At the r²SCAN level, CuAuGa (I4mm) shows an electrons per atom (filled shells, Ga 4p) of 2.5 and a band centre from the Fermi level (filled shells, Ga 4p) of -4.27 eV.
At the r²SCAN+rVV10 shifted to the HSE06 gap level, BaAgScSe₃ (Cmcm) shows a refractive index at long wavelengths of 2.69, an electronic permittivity of 7.23, a refractive index at 589 nm of 3.00, a birefringence at long wavelengths of 0.112, a birefringence at 589 nm of 0.192 and an onset of direct absorption at 1 per μm of 2.01 eV.
At the r²SCAN level, La₄In₂S (C2/m) shows a formation energy of -1.05 eV/atom.
According to r²SCAN with spin–orbit coupling, tetragonal LaBiOS₂ has a valence spin splitting of 0.00 meV, a valence spin splitting coefficient α of 0.00 eV Å, a conduction spin splitting of 0.00 meV and a conduction spin splitting coefficient α of 0.00 eV Å.